r²SCAN gives V12RhSi3 in Pmmm, #47 an Im ε_inter at ħω = 0.5 eV of 125, an Im ε_inter at ħω = 0.75 eV of 70, an Im ε_inter at ħω = 1 eV of 62, an Im ε_inter at ħω = 1.25 eV of 50, an Im ε_inter at ħω = 1.5 eV of 47 and an Im ε_inter at ħω = 2 eV of 31. r2SCAN+U gives Mn4O7F in P1, #1 a Mn–O nearest-neighbor distance of 1.82 Å and a Mn–F nearest-neighbor distance of 1.96 Å. r2SCAN+rVV10 gives K4HI2Cl in P2/m, #10 a main component V_zz of the EFG tensor at H of -0.019 ×10²¹ V/m², a H quadrupolar asymmetry parameter η_Q of 0.07, a H quadrupolar coupling constant C_Q (absolute value) of 0.0013 MHz, a maximum hydrogen nuclear quadrupole resonance (NQR) frequency of 0.001 MHz, a main component V_zz of the EFG tensor at Cl of -1.51 ×10²¹ V/m² and a Cl quadrupolar asymmetry parameter η_Q of 0.28. r²SCAN predicts that CaRhIrP2 in P3221 has a Rh 4d electron count per atom (filled states) of 8.3, a band center ε_4d − E_VBM of occupied Rh states of -3.34 eV, an Ir 5d electron count per atom (filled states) of 8.1, a band center ε_5d − E_VBM of occupied Ir states of -3.80 eV, a P 3p electron count per atom (filled states) of 3.7 and a band center ε_3p − E_VBM of occupied P states of -4.72 eV. r2SCAN+rVV10 predicts that Tl3OI in P63/mmc, #194 has an in-plane (ab) electron effective mass of 0.27 m_e and an electron m* (∥ c) of 0.34 m_e. r²SCAN predicts that CrNiRu in P21/m, #11 has a ⟨q_Bader⟩(Cr) of 0.74 e, a ⟨q_Bader⟩(Ni) of -0.27 e and a ⟨q_Bader⟩(Ru) of -0.48 e. r²SCAN predicts that Ti10Si3Sb3 in P-62m has a plasma energy of 2.16 eV, a v_F,rms of 2.09 ×10⁵ m/s, a resistivity–mean free path product (ρλ) of 24.8 ×10⁻¹⁶ Ω m², a lowest Drude plasma frequency of 1.39 eV, a maximum plasma frequency of 3.18 eV and a resistivity–mean free path product along the best axis of 13.2 ×10⁻¹⁶ Ω m². r2SCAN+U gives CuNiMnO4 in Imma, #74 a ⟨q_Bader⟩(Cu) of 1.19 e, a ⟨q_Bader⟩(Ni) of 1.34 e, a ⟨q_Bader⟩(Mn) of 2.00 e and a ⟨q_Bader⟩(O) of -1.13 e. r²SCAN gives RbPu2F8 in C2/m a spontaneous magnetization of 0.61 T and a spin polarisation P(E_F) of 100 %. r2SCAN+rVV10 shifted to the HSE06 gap predicts that C11H17N5O in P-1, #2 has a direct absorption edge (α = 1 μm⁻¹) of 6.40 eV, a calculated absorption onset energy minus bandgap of 0.15 eV, a direct absorption edge (α = 10 μm⁻¹) of 6.64 eV, a direct absorption coefficient at 589 nm of 0.00 per μm and a theoretical maximum power conversion efficiency of a 0.5 μm thick solar cell from direct absorption of 0.0 %. r²SCAN gives Zr2Al3 in P4/m, #83 an average Bader volume of Zr of 17.2 Å^3 and an average Bader volume of Al of 19.5 Å^3. r2SCAN+U gives CsBa2Ti2F11 in I-4m2, #119 an effective mass of electrons of 41.00 m_e. r²SCAN predicts that Pr6Fe13Hg in I4/mcm has a Pr 5d electron count per atom (filled states) of 2.4, an E_F-referenced center of mass of the occupied Pr 5d partial DOS of -1.36 eV, a Fe 3d electron count per atom (filled states) of 6.7, an E_F-referenced center of mass of the occupied Fe 3d partial DOS of -2.50 eV, a Hg 5d electron count per atom (filled states) of 9.8 and an E_F-referenced center of mass of the occupied Hg 5d partial DOS of -7.43 eV. r²SCAN predicts that LaZn2InAl in I-4m2 has a main component V_zz of the EFG tensor at Al of -2.15 ×10²¹ V/m², an Al quadrupolar asymmetry parameter η_Q of 0.00, an Al quadrupolar coupling constant C_Q (absolute value) of 7.63 MHz and a maximum aluminum nuclear quadrupole resonance (NQR) frequency of 2.29 MHz. r²SCAN predicts that RhTaO4 in I41md, #109 has a main component V_zz of the EFG tensor at Rh of 6.97 ×10²¹ V/m², a Rh quadrupolar asymmetry parameter η_Q of 0.90, a main component V_zz of the EFG tensor at Ta of 9.55 ×10²¹ V/m², a Ta quadrupolar asymmetry parameter η_Q of 0.60, a Ta quadrupolar coupling constant C_Q (absolute value) of 732 MHz and a maximum tantalum nuclear quadrupole resonance (NQR) frequency of 151 MHz. r2SCAN+rVV10 predicts that Tl2SrThCl8 in Pmmm has an electron effective mass along the a axis of 3.8 m_e. r2SCAN+U gives NH4Cu(HSeO3)2Cl in Pnma, #62 a V/N of 11.6 Å3/atom. r²SCAN predicts that CuAgAu4Zn2 in R-3m, #166 has a Fermi-level density of states g(E_F) in the presence of SOC of 0.25 per eV per atom. r2SCAN+U predicts that Ba4CoRe2O12 in R-3m has an in-plane (ab) electron effective mass of 2.0 m_e and an electron m* (∥ c) of 3.5 m_e. GW (G0W0 from r2SCAN) gives perovskite YGaO3 in Pnma a calculated bandgap of 6.43 eV. HSE06 predicts that PbNi3(P2O7)2 in P21/c, #14 has a calculated smallest direct band-gap energy E_g,dir of 5.47 eV and a calculated fundamental gap including spin–orbit effects of 5.37 eV. r2SCAN+rVV10 predicts that NbIBr3 in Immm, #71 has a main component V_zz of the EFG tensor at Nb of 1.26 ×10²¹ V/m², a Nb quadrupolar asymmetry parameter η_Q of 0.02, a Nb quadrupolar coupling constant C_Q (absolute value) of 9.76 MHz, a maximum niobium nuclear quadrupole resonance (NQR) frequency of 1.63 MHz, a main component V_zz of the EFG tensor at I of -42.0 ×10²¹ V/m² and an I quadrupolar asymmetry parameter η_Q of 0.32. r²SCAN gives Gd3AsS2 in P-3m1 a ΔH_f of -2.11 eV/atom. r2SCAN+rVV10 predicts that K2NiSb2 in Cmcm, #63 has a ΔH_f of -0.42 eV/atom. r²SCAN predicts that M'-europium orthotantalate has an O 2p electron count per atom (filled states) of 4.8 and a band center ε_2p − E_VBM of occupied O states of -2.31 eV. r²SCAN predicts that BaHg2Tl2 in P42/mnm, #136 has an average Bader volume of Ba of 29.2 Å^3, an average Bader volume of Hg of 30.2 Å^3 and an average Bader volume of Tl of 31.4 Å^3. r²SCAN gives Tl2OsO2F4 in C2/m, #12 a density of states effective mass for electrons of 2.7 m_e, a 300 K effective density of conduction-band states N_C of 1.1e+20 cm^-3, a gap to the next-higher conduction band of 0.24 eV, a m_h* of 12 m_e, a density of states effective mass of holes of 17 m_e and a valence-band effective DOS at 300 K of 1.8e+21 cm^-3. r2SCAN shifted to the HSE06 gap gives KNa2NpO4 in Fmmm, #69 a static index of refraction (electronic only) of 1.83, an ion-clamped dielectric constant of 3.37, an index of refraction n for 589 nm light of 1.88, an optical anisotropy Δn in the long-wavelength limit of 0.124, an optical anisotropy Δn (589 nm) of 0.146 and an Abbe number (ν_d) of 23. r²SCAN predicts that ordered Mg0.5Zn0.5Pd in P4/mmm, #123 has a Pd quadrupolar coupling constant C_Q (absolute value) of 59.7 MHz, a maximum palladium nuclear quadrupole resonance (NQR) frequency of 17.9 MHz, a main component V_zz of the EFG tensor at Zn of -2.07 ×10²¹ V/m², a Zn quadrupolar asymmetry parameter η_Q of 0.00, a Zn quadrupolar coupling constant C_Q (absolute value) of 6.10 MHz and a maximum zinc nuclear quadrupole resonance (NQR) frequency of 1.83 MHz. r²SCAN gives ZrCrMn in Imma, #74 a d ln μ/d ln V of the magnetic moment μ of 1.52 and a K of 84.9 GPa. r²SCAN predicts that HoNiAl4 in Cmcm has a Ni–Al nearest-neighbor distance of 2.29 Å, a nearest-neighbour spacing d(Al–Al) of 2.59 Å and a Ho–Al nearest-neighbor distance of 2.98 Å. r2SCAN+rVV10 predicts that Rb2AuSb in Cmcm has a Sb quadrupolar coupling constant C_Q (absolute value) of 189 MHz and a maximum antimony nuclear quadrupole resonance (NQR) frequency of 56.8 MHz.